Calculated properties

crystal  symmetry  functional  formation energy per atom [eV per atom]
Bi2 Ca1 Mg1 Rb2  P-4m2  AM05+SOC  -0.54